First-principles data

At the LDA+U level, tetragonal MnRb₂F₅ (space group P4/mmm, tetragonal) (keeping the Cs₂MnF₅ lattice) shows a magnetic moment of 0.50 μB per atom.
At the HSE06 hybrid DFT level, tetragonal manganese sulfide (space group P4₂/mnm, tetragonal) (P = 5 GPa) shows a magnetic moment of 0.00 μB per atom.
According to r2SCAN meta-GGA, tetragonal Ni₄Pt₄Fe₅ (space group I4/m, tetragonal) (P = 2 GPa) has a magnetic moment of 1.49 μB per atom.
At the PBEsol+SOC level, tetragonal Co₃Fe (space group P4/mmm, tetragonal) (remark: not the ground state) shows a magnetic moment of 0.93 μB per atom.